| compound | functional | remark | result |
|---|---|---|---|
| a-Ni–Al (80 at.% Ni and 20 at.% Al) | r2SCAN | a learned potential made the glass; some cells are partly ordered | harmonic c_V at 100 K 0.245 J g⁻¹ K⁻¹; harmonic c_V at 150 K 0.337 J g⁻¹ K⁻¹; harmonic c_V at 200 K 0.387 J g⁻¹ K⁻¹; harmonic c_V at 250 K 0.415 J g⁻¹ K⁻¹; harmonic c_V at room temperature 0.432 J g⁻¹ K⁻¹; harmonic c_V at 400 K 0.450 J g⁻¹ K⁻¹ |
| melt-quenched amorphous HfMgOxNy (Hf:Mg = 67:33, O:N = 87:13) | r²SCAN+rVV10 | a learned potential made the glass | harmonic c_V at 500 K 0.376 J g⁻¹ K⁻¹; harmonic c_V at 600 K 0.388 J g⁻¹ K⁻¹ |
| amorphous Ni71Hf15Al14 | r2SCAN | a learned potential made the glass; some cells are partly ordered | harmonic c_V at 100 K 0.197 J g⁻¹ K⁻¹; harmonic c_V at 150 K 0.258 J g⁻¹ K⁻¹; harmonic c_V at 200 K 0.290 J g⁻¹ K⁻¹; harmonic c_V at 250 K 0.308 J g⁻¹ K⁻¹; harmonic c_V at room temperature 0.318 J g⁻¹ K⁻¹; harmonic c_V at 400 K 0.329 J g⁻¹ K⁻¹ |
| melt-quenched amorphous As0.28Sb0.06Te0.52Se0.14 | r²SCAN+rVV10 | a learned potential made the glass | harmonic c_V at 100 K 0.186 J g⁻¹ K⁻¹; harmonic c_V at 150 K 0.210 J g⁻¹ K⁻¹; harmonic c_V at 200 K 0.220 J g⁻¹ K⁻¹; harmonic c_V at 250 K 0.225 J g⁻¹ K⁻¹; harmonic c_V at room temperature 0.228 J g⁻¹ K⁻¹; harmonic c_V at 400 K 0.232 J g⁻¹ K⁻¹ |
| melt-quenched amorphous C-Si-H (31 at.% Si and 26 at.% H, balance C, 1.889 g/cc) | r²SCAN+rVV10 | a learned potential made the glass | harmonic c_V at 100 K 0.192 J g⁻¹ K⁻¹; harmonic c_V at 150 K 0.371 J g⁻¹ K⁻¹; harmonic c_V at 200 K 0.550 J g⁻¹ K⁻¹; harmonic c_V at 250 K 0.714 J g⁻¹ K⁻¹; harmonic c_V at room temperature 0.857 J g⁻¹ K⁻¹; harmonic c_V at 400 K 1.07 J g⁻¹ K⁻¹ |
| melt-quenched amorphous B0.61Si0.28Zr0.11O1.695 | r²SCAN+rVV10 | a learned potential made the glass | harmonic c_V at 500 K 0.971 J g⁻¹ K⁻¹; harmonic c_V at 600 K 1.04 J g⁻¹ K⁻¹ |
| a-Ni0.66W0.34 | r2SCAN | a learned potential made the glass; some cells are partly ordered | harmonic c_V at 500 K 0.240 J g⁻¹ K⁻¹; harmonic c_V at 600 K 0.242 J g⁻¹ K⁻¹ |
| amorphous Hf18Ti7Te75 oxide | r²SCAN+rVV10 | a learned potential made the glass | harmonic c_V at 100 K 0.169 J g⁻¹ K⁻¹; harmonic c_V at 150 K 0.238 J g⁻¹ K⁻¹; harmonic c_V at 200 K 0.289 J g⁻¹ K⁻¹; harmonic c_V at 250 K 0.327 J g⁻¹ K⁻¹; harmonic c_V at room temperature 0.355 J g⁻¹ K⁻¹; harmonic c_V at 400 K 0.391 J g⁻¹ K⁻¹ |
| melt-quenched amorphous Ge0.27Te0.73 | r²SCAN+rVV10 | a learned potential made the glass | harmonic c_V at 500 K 0.219 J g⁻¹ K⁻¹; harmonic c_V at 600 K 0.219 J g⁻¹ K⁻¹ |
| a-Mg0.7Zn0.27Au0.03 | r2SCAN | a learned potential made the glass | harmonic c_V at 500 K 0.602 J g⁻¹ K⁻¹; harmonic c_V at 600 K 0.606 J g⁻¹ K⁻¹ |
| amorphous Co72Hf15Al7Cr6 | r2SCAN | a learned potential made the glass | harmonic c_V at 500 K 0.326 J g⁻¹ K⁻¹; harmonic c_V at 600 K 0.329 J g⁻¹ K⁻¹ |
| melt-quenched amorphous Si–C–N (46 at.% Si, 20 at.% C and 34 at.% N, 2.993 g/cc) | r²SCAN+rVV10 | a learned potential made the glass | harmonic c_V at 500 K 0.977 J g⁻¹ K⁻¹; harmonic c_V at 600 K 1.04 J g⁻¹ K⁻¹ |
| amorphous Si91Al9 oxynitride with 73% N | r²SCAN+rVV10 | a learned potential made the glass | harmonic c_V at 500 K 0.962 J g⁻¹ K⁻¹; harmonic c_V at 600 K 1.03 J g⁻¹ K⁻¹ |
| amorphous Fe65Hf20Co9Si6 | r2SCAN | a learned potential made the glass | harmonic c_V at 500 K 0.305 J g⁻¹ K⁻¹; harmonic c_V at 600 K 0.308 J g⁻¹ K⁻¹ |
| melt-quenched amorphous Hf0.66Ta0.21Si0.13O2.105 | r²SCAN+rVV10 | a learned potential made the glass | harmonic c_V at 100 K 0.124 J g⁻¹ K⁻¹; harmonic c_V at 150 K 0.183 J g⁻¹ K⁻¹; harmonic c_V at 200 K 0.230 J g⁻¹ K⁻¹; harmonic c_V at 250 K 0.266 J g⁻¹ K⁻¹; harmonic c_V at room temperature 0.293 J g⁻¹ K⁻¹; harmonic c_V at 400 K 0.329 J g⁻¹ K⁻¹ |
| amorphous Hf53Ba35Zr12 oxide | r²SCAN+rVV10 | a learned potential made the glass | harmonic c_V at 500 K 0.335 J g⁻¹ K⁻¹; harmonic c_V at 600 K 0.344 J g⁻¹ K⁻¹ |